Q: What does PBEsol give for Ni2AsBr (space group P-6m2)?
A: The unit-cell edge length a is 3.546 Å, the c-axis lattice parameter is 5.780 Å, the ρ is 7.181 g/cm^3, the average nearest-neighbor distance ⟨d$_{NN}$⟩ is 2.446 Å, the shortest Ni–neighbor distance in the first coordination shell is 2.378 Å and the maximum first-shell Ni–neighbour separation r$_{max}$ is 2.648 Å.

Q: What does r2SCAN give for As1 B3 P2 (space group I-4m2, No. 119) ([100] axis strained uniaxially by +1%)?
A: The mean atomic volume is 12 Å^3/atom.

Q: What does PBE give for C1 Ge2 Si2 Sn1 (space group Cm, No. 8)?
A: The near-Fermi-level density of states (DOS, window half-width ≈ 0.2 eV) is 0.172 states/eV per atom.

Q: What does r2SCAN+D3(BJ) give for Ga4 S1 Se3 (space group P3m1, No. 156) (-3% equibiaxial strain in (0001))?
A: The ε$_{zz}$ (z normal to the (0001) plane) is 1.508 %.